First-principles data

transition-state theory on HSE06-D3(BJ)//r2SCAN+rVV10 gives (benzene)(1,3-cyclohexadiene)ruthenium adsorbed on methyl-functionalized amorphous SiO$_2$ (model of SiOCH) with 2.8 Si-CH$_3$/nm² and 1.4 OH/nm² (surface cell area 1.45 nm²) (remark: not checked against measurements; one patch of a glass that a learned potential made; the slab may have a lower form) a molecular desorption activation energy from the local Arrhenius slope at 250 °C of 0.77 eV, a log10 of the molecular desorption rate constant in s⁻¹ at 150 °C of 8.9, a log10 of the molecular desorption rate constant in s⁻¹ at 250 °C of 10.6, a log10 of the molecular desorption rate constant in s⁻¹ at 350 °C of 11.8 and a log10 of the molecular desorption rate constant in s⁻¹ at 450 °C of 12.6.